Computed values

* Mn2FeIn (F-43m): PBEsol (remark: not the ground state) minimum optical phonon frequency ω_min at the Γ point (imaginary modes negative) 169.7 cm-1